DFT results

| formula | method | static εr | observed |
|---|---|---|---|
| bromellite (beryllium monoxide) | B3LYP | 7.1 | static permittivity 6.5 (ceramic, at 1 MHz) |